Simulation summary

1. Sr2Mg2Sb3 (space group C2/m): r2SCAN+rVV10 average volume per atom 31.1 Å^3/atom
2. L21 YbPd2Sn: r²SCAN tin 5s occupation number per atom 1.2, DOS-weighted average of E − EF over occupied Sn 5s states -7.84 eV, tin 5p occupation number per atom 2.7, DOS-weighted average of E − EF over occupied Sn 5p states -3.09 eV
3. Br2 O11 Te4 Zr2 (space group P-1): r2SCAN+rVV10 hydrostatic pressure coefficient of the energy gap -44.8 meV/GPa, calculated dE_g/d ln V 1.34 eV, calculated direct band gap deformation potential ∂Eg,dir/∂ln V 1.65 eV, bulk modulus under hydrostatic loading 29.8 GPa
4. Ca2GeSi2 (space group C2/m): r²SCAN unscreened Drude ħω_p 2.29 eV, minimum unscreened plasma energy over polarizations 1.62 eV, energy of the lowest plasmon mode 14.01 eV, fraction of incident sunlight absorbed by an opaque specimen 53 %, T_lum (film thickness 10 nm) 36 %, bandwidth of hyperbolic dispersion 0.00 eV
5. Cr4 Mn1 S8 Zn1 (space group F-43m): r²SCAN width of the fully spin-polarized energy window below the VBM 0.36 eV, energy of the other spin channel's band edge above the conduction band minimum 0.23 eV
6. SrCa2Pd6PtB2 (space group R-3m): r²SCAN (remark: metallic, and in good metals electrons carry most of the heat) Pugh's ratio B/G 2.36, longitudinal sound velocity vL 4.64 km/s, sound velocity vT (shear mode) 2.42 km/s, average sound velocity 2.70 km/s, Debye temperature 314 K, κL,min 0.80 W/mK
7. La4HfAs5 (space group I4): r2SCAN+rVV10 small-sphere absorption in water over the 400–700 nm range 11 μm²/μm³, small-sphere absorption in water over the 700–1350 nm range 3.3 μm²/μm³
8. LuNi7O12 (space group Im-3): r2SCAN+U net spin moment 0.35 μ_B/atom
9. Zr2CBi (space group P63/mmc): r²SCAN small-sphere absorption in water over the 400–700 nm range 18 μm²/μm³, small-sphere absorption in water over the 700–1350 nm range 5.6 μm²/μm³
10. La1 Sr1 Zn10 (space group Pmmm): r²SCAN average volume per atom 18.0 Å^3/atom
11. Bi1 Cl1 F8 (space group P-1): r2SCAN+rVV10 average Bader charge of Bi 3.01 e, average Bader charge of Cl 1.48 e, average Bader charge of F -0.56 e
12. Ag1 Au3 Mg2 (space group C2/m): r²SCAN total DOS at the Fermi energy calculated with SOC 0.25 per eV per atom